DFT results

Q: What does r2SCAN+rVV10 give for ZnZrNb₂O₈ (P2)?
A: The G-modulus is 54 GPa and the elastic modulus is 146 GPa.

Q: What does r2SCAN give for NbZn₂Al (P4/mmm)?
A: The density ρ is 6.93 g cm⁻³, the formation energy with respect to competing phases is -26 meV atom⁻¹, the cohesion energy is 3.57 eV atom⁻¹ and the density of states at the Fermi level is 0.21 per eV per atom.